Simulation summary

Hf in place of one Si atom in the top plane of the Si-terminated C54-TiSi2(111) surface, axes a < b < c, Hf relaxes off the site by r²SCAN+rVV10 on rescaled rev-vdW-DF2 geometries (remark: the same calculation in rev-vdW-DF2 missed its lab check on pure metals; the clean surface is partly reconstructed) → formation energy of substitutional Hf on the Si site (referenced to the elemental solids) 1.22 eV, energy of the impurity at this site relative to the same kind of site 4.4 Å deep (negative means more stable here) 0.02 eV
M-phase (P21/c) ZrO2 (010) film with 6 layers of metal ions and vacuum on both sides, at +3% biaxial strain, bare by r²SCAN+rVV10 (remark: not checked against measurements; the k-mesh can miss a band edge) → average ionization potential of the two surfaces 7.82 eV, mean electron affinity of the two faces 3.91 eV, calculated band-gap energy (counting any surface states) 3.91 eV